## Br2 Ge1 La2, ultrathin sheet, +2.4% biaxial strain in its plane
PBEsol results
ionization potential: 4.7 eV

## CoFe (space group P-6m2), +2.25% shear strain between [0001] and [11-20]
PET-OMat-S (machine-learned potential) results
remark: not the ground state
energy relative to the unstrained cell: 2.152 meV/atom
shear stress: 2.895 GPa

## C5 Ta4 W1 (space group #166)
r²SCAN results
formation energy: -0.5 eV per atom

## ordered W$_{0.75}$Mo$_{0.25}$C (space group #38)
MACE-MPA-0 (machine-learned potential) results
remark: without LO-TO splitting
highest zone-center phonon frequency: 637 cm⁻¹